Simulation summary

copper in #225, interstitial C paired with V substituting for Cu, 108-site supercell, 4.06 Å apart, sharing 1 host neighbour, C beside 6 Cu / PBEsol on rescaled r2SCAN geometries (remark: not checked against measurements) / E_b (positive if bound): 0.010 eV